Simulation summary

## low-density amorphous structure of InGaZnO4 at 4.75 grams per cubic centimetre, O atom (bonded to 2 Ga and 1 Zn at 1.80 to 2.12 Å), defect-free, melt-quenched sample 6
DFT-r2SCAN results
remark: such values missed their lab check; a learned potential made the glass; the sign means little, as η is near 1
¹⁷O C_Q: 5.33 MHz
asymmetry parameter η of the electric field gradient tensor: 0.96